Calculated properties

compound & case & theory & dipole moment [D] \\
\hline
gaseous AlMe(iBu) & name: isobutyl(methyl)aluminium & ωB97M-V without VV10//ωB97X-D3(BJ) & 0.50 \\